SevenNet-0 (machine-learned potential) run on Al3 Ge2 Mn1 Y3 (P-62m, No. 189) finished: formation energy = -0.67 eV per atom
r2SCAN+SOC run on Bi1 Sc1 Se1 (P4/nmm, No. 129) finished: density of states within about 0.2 eV of the Fermi level = 0.488 states/eV per atom
SOGGA run on Ba1 Mo1 O6 W1 (P312, No. 149) finished: magnetic moment = 0.22 μB per atom
PET-OMAD-S (machine-learned potential) run on Mo2O3 (R-3c) finished: volume = 10.4 Å³ per atom
HSE06 run on Mn2 Ni1 Pt6(010) surface (Fmmm, No. 69), 11.3 Å slab (remark: not the ground state) finished: density of states within about 0.2 eV of the Fermi level = 0.341 states/eV per atom, spin polarisation near the Fermi level = -1.39 %, largest spin moment on one atom = 4.140 μB
PBEsol run on Mo2Ir5Pt (Amm2) finished: computed band gap = 0.00 eV
PBEsol run on Au2 Si2 Yb1 (I4/mmm, No. 139) finished: computed band gap = 0.00 eV
PBEsol run on Sc4SeS3 (Cmmm), neutral Se vacancy, 32-atom cell finished: density of states within about 0.4 eV of the Fermi level = 0.493 states/eV per atom
r2SCAN run on CsLiTlBi (R3m), neutral Bi interstitial, 32-atom cell finished: largest shift of a host atom = 1.298 Å
PBEsol run on Hg2 In2 Sr1(100) surface (I4/mmm, No. 139), 4.6 Å slab finished: computed band gap = 0.00 eV
r2SCAN run on Ca2CuZn4Ge3 (C222), As substituting for Ge (4-fold site), 1 in 9 finished: substitution energy = -0.23 eV
HSE06 run on Al3 As2 In2 P3 (Imm2, No. 44), point defect Sn_{Al} (site 2 of 3), site fraction 1/15 finished: computed widest gap near the Fermi level = 1.796 eV, computed gap between filled and empty levels = 0.000 eV
r2SCAN run on BeHg3S4 (I-42m), (100) surface, 14.0 Å film finished: computed band gap = 0.85 eV
HSE12 run on Mo4 Ta5(101) surface (I4/mmm, No. 139), 12.1 Å slab finished: density of states within about 0.2 eV of the Fermi level = 0.557 states/eV per atom
r2SCAN run on Ga1 N6 Sc5 (C2/m, No. 12), neutral point defect v_{Sc} (site 3 of 3), 36-atom supercell, referenced to the pure elements finished: formation energy = 9.72 eV
PBEsol run on Ge2 Hf1 O8 Si1 (Pm, No. 6), point defect Ag_{Si}, site fraction 1/4 finished: substitution energy = 8.91 eV
MACE-MPA-0 (machine-learned potential) run on Fe5 Rh1 (C2/m, No. 12) finished: shear modulus (Hill average) = 83.39 GPa, Young's modulus (Hill average) = 217.9 GPa, Poisson's ratio (Hill average) = 0.307, longitudinal speed of sound in a polycrystal = 5.948 km/s, transverse speed of sound in a polycrystal = 3.140 km/s, elastic Debye temperature = 450.3 K
HSE06+BSE run on ZnGe2O5 (C2/c) finished: refractive index at 589 nm with excitons = 1.905
SCAN+rVV10 run on Al1 Rh1 Y4 (F-43m, No. 216), point defect Ag_{Rh}, site fraction 1/4 (remark: doubtful: it includes the strain energy of another functional's geometry) finished: substitution energy = 1.67 eV
PBEsol run on MgHfPtPd (F-43m), (110) surface, 11.4 Å film finished: surface energy = 1.55 J/m²
PBEsol+DMFT run on Al2 Cu4 Mn1 Zn1 (P4/mmm, No. 123), neutral point defect v_{Al} (next to 8 Cu and 4 Mn), supercell of 32 atoms finished: largest lasting moment of a d shell in the paramagnet = 3.242 μB, largest instantaneous moment of a d shell = 3.431 μB
AM05 run on Cu1 Ga1 Mn1(11-20) surface (P-6m2, No. 187), 4.1 Å slab finished: computed band gap = 0.00 eV
PBEsol+DMFT run on Co2 Ga1 Ir2 Mn2 Si1 (P-4m2, No. 115), point defect Ge_{Ga}, site fraction 1/4 finished: largest lasting moment of a d shell in the paramagnet = 3.615 μB, largest instantaneous moment of a d shell = 3.763 μB
AM05 run on Ge2 Mn2 Sr1 (Fmmm, No. 69) (remark: doubtful: it relaxed to a cell whose proportions differ from the given one's by over 8%) finished: magnetic moment = 0.84 μB per atom
r2SCAN run on Sc2CrC2 (C2/m) finished: lattice constant a = 10.23 Å, lattice constant b = 4.697 Å, lattice constant c = 6.231 Å
HSEsol run on LaCuCoP2 (I-4m2), (100) surface, 7.9 Å film finished: density of states within about 0.2 eV of the Fermi level = 0.327 states/eV per atom
r2SCAN+rVV10 run on Cu1 Mg1 O4 V1 (Cmcm, No. 63) finished: computed widest gap near the Fermi level = 1.377 eV, computed gap between filled and empty levels = 1.377 eV
r2SCAN+rVV10 run on Al1 Fe1 Mn7 Ta3 (P3m1, No. 156), neutral point defect Al_{Ta} (next to 3 Al, 3 Fe, 9 Mn and 1 Ta), 36-atom supercell, referenced to the pure elements (remark: doubtful: it includes the strain energy of another functional's geometry) finished: formation energy = 0.71 eV
MS-PBEl run on FeSi (Pm-3m), Sb substituting for Si, 1 in 16 (remark: doubtful: it includes the strain energy of another functional's geometry) finished: substitution energy = 3.83 eV
HSE06 run on Cu11 Sb3 (Pm, No. 6), neutral point defect Sb_{Cu} (site 1 of 11), in the copper-rich limit, using a cell of 28 atoms (remark: doubtful: it includes the strain energy of another functional's geometry) finished: formation energy = 2.29 eV
MACE-MPA-0 (machine-learned potential) run on In2 Nb1 Se6 Ta2 (R32, No. 155) finished: shear modulus (Hill average) = 20.93 GPa, Young's modulus (Hill average) = 53.79 GPa, elastic constant C11 = 116.1 GPa, elastic constant C12 = 36.41 GPa, elastic constant C13 = 18.12 GPa, elastic constant C33 = 44.86 GPa
PBEsol run on Fe1 Pd3 Ti4(110) surface (P4/mmm, No. 123), 6.0 Å slab finished: density of states within about 0.2 eV of the Fermi level = 1.058 states/eV per atom